DFT results

[mBJ] SrGeN2 (P2_1/c, monoclinic), neutral Li interstitial defect, 32-atom cell: total magnetic moment per cell = 1 μB, maximum spin magnetic moment on a single atom = 0.248 μB
[vdW-DF] CaCl2 (P42/mnm), Y substituting for Ca, 1 in 8: total magnetic moment per cell = 1 μB, maximum spin magnetic moment on a single atom = 0.690 μB